Calculated properties

crystal; system; theory; remark; result
bare Ru(0001); "band of the antisymmetric C-H stretch of CH2 bonded to C and Zn (mixed with the antisymmetric C-H stretch of CH3 bonded to C; one mode per cell) at the reacting site before the step ZnEt* → Zn* + Et* (earlier: ZnEt2 dissociates at its bond to Et), 1.0 nm² cell"; rev-vdW-DF2; -; average interatomic distance in the bonds that stretch 1.104 angstrom
clean (110) surface of molybdenum; band of the symmetric Mo-C stretch of CH3 bonded to three Mo (one mode per cell) at the reacting site after the step AlMe2(OiPr) → AlMe(OiPr)* + Me*, lateral cell size 1.1 nm²; rev-vdW-DF2; the product may have lower forms; average interatomic distance in the bonds that stretch 2.348 angstrom
α-cristobalite SiO2(101) surface with 4.9 single silanol groups per nm²; "band of the antisymmetric C-H stretch of CH3 bonded to N (the lower in wavenumber of 2 such; 6 modes per cell) at the reacting site after the step O-Mo(NMe2)3* → O-MoH(NMe2)2* + MeN=CH2 (earlier: Mo(NMe2)4 binds at O-H and loses NMe2 as HNMe2), lateral cell size 1.6 nm²"; rev-vdW-DF2; the product may have lower forms; average interatomic distance in the bonds that stretch 1.105 angstrom
amorphous InGaZnO4 surface with 6.9 OH groups per nm²; band of the O-H stretch of OH bonded to Ga (one mode per cell) at the reacting site before the step O-SiH3* + H2O → O-SiH2(OH)* + H2 (earlier: SiH3(NiPr2) binds at O-H and loses NiPr2 as HNiPr2), lateral cell size 1.2 nm²; rev-vdW-DF2; one small patch, and a learned potential made the glass; average interatomic distance in the bonds that stretch 0.973 angstrom
NH2/NH-terminated β-Si3N4(0001) (6.0 NH2 nm⁻², 6.0 NH nm⁻²); band of the Si-N stretch of NH2 bonded to Si (2 modes per cell) at the reacting site after the step N-H* + SiPh(OMe)3 → N-SiPh(OMe)2* + MeOH, lateral cell size 1.5 nm²; r2SCAN+rVV10; the product may have lower forms; "average interatomic distance in the bonds that stretch 1.727 angstrom; Cartesian interatomic force constant along the bond 20.2 eV/Å²"
clean (111) surface of iridium; band of the symmetric Ir-O stretch of OH bonded to two Ir (one mode per cell) at the reacting site before the step OH* → O* + H* (earlier: OH is adsorbed alone), lateral cell size 1.0 nm²; PBEsol; -; average interatomic distance in the bonds that stretch 2.132 angstrom
clean Si(001)-2×1; "band of the antisymmetric Si-C stretch of C bonded to four Si (the higher in wavenumber of 2 such; one mode per cell) at the reacting site after the step Si2H6(g) → Si2H5* + H* (at the two atoms of one dimer (bare Si and bare C)), 2.4 nm² cell"; rev-vdW-DF2; the product may have lower forms; average interatomic distance in the bonds that stretch 1.956 angstrom
otherwise H-terminated Ge(001)-2×1; band of the symmetric Ge-B stretch of BH2 bonded to two Ge (one mode per cell) at the reacting site after the step B2H6(g) → BH3* + BH3(g) (at the two atoms of one dimer (bare Ge and bare Ge)), lateral cell size 2.6 nm²; r2SCAN+rVV10; the product may have lower forms; "average interatomic distance in the bonds that stretch 2.166 angstrom; Cartesian interatomic force constant along the bond 5.7 eV/Å²"
clean (0001) face of α-phase Al2O3; band of the Al-O stretch of O bonded to two Al and Hf (one mode per cell) at the reacting site after the step HfCl4 → HfCl3* + Cl*, lateral cell size 1.4 nm²; rev-vdW-DF2; "other bonds also changed, which the equation doesn't show; the product may have lower forms"; average interatomic distance in the bonds that stretch 1.792 angstrom
hydroxylated monoclinic HfO2(-111), with 2.3 terminal OH and 2.3 bridging OH per nm²; band of the O-H stretch of hydrogen-bonded OH bonded to two Hf (one mode per cell) at the reacting site before the step O-H* + InMe3 → O-InMe2* + CH4, 1.3 nm² cell; r2SCAN+rVV10; -; "average interatomic distance in the bonds that stretch 0.997 angstrom; Cartesian interatomic force constant along the bond 34.0 eV/Å²; d(H···O) 1.73 angstrom"